Computed values

V7Ni [Im-3m] by PBEsol -> N(E) within ~0.2 eV of E_F 1.215 states/eV per atom, Hill shear modulus 53.02 GPa, E_Hill 146.4 GPa, elastic tensor component C11 324.1 GPa, elastic tensor component C12 145.2 GPa, elastic tensor component C44 36.84 GPa